At the r2SCAN+rVV10 level, triclinic C₃₂H₂₆CoF₆N₂O₆ (#2) shows a net moment of 0.04 μB/atom.
At the r2SCAN meta-GGA level, TiPdSb (Pnma) shows a net moment of 0.33 μB/atom.